Calculated properties

bare Rh(111), F atom (bonded to Ti, and to Rh of the surface; one of 3 alike) of intact adsorbed TiF4, coverage 1.01 per nm²
functional: r²SCAN ΔSCF on r²SCAN+rVV10 geometries
remark: not checked against measurements
ΔBE(F 1s) vs. F bonded to Ti in TiF4(g) (adsorbate-free surface work function Φ added): -4.21 eV
initial-state contribution to the F 1s core-level shift relative to F bonded to Ti in gas-phase TiF4, with the work function of the adsorbate-free surface added: -1.14 eV
core-hole screening part of the F 1s CLS relative to F bonded to Ti in an isolated TiF4 molecule, with the pre-adsorption surface work function added to the binding energy: -3.07 eV

diamond cubic Si (space group Fd-3m), Ga on Si's site next to a vacancy of Si, charge 0, spin 1/2, about Cs symmetry, nucleus: Si with 3 Si at 2.37 to 2.44 Å, 3.73 Å from the atom with the most spin, mean of 2 alike
functional: DFT-HSE06
spin density integrated over the atom's Voronoi cell: 0.046 electrons
spin-up minus spin-down s occupation in the atom's PAW sphere: 0.006 electrons
local p-channel spin population (PAW-sphere projection): 0.011 electrons
integrated d spin density inside the atomic PAW sphere: 0.002 electrons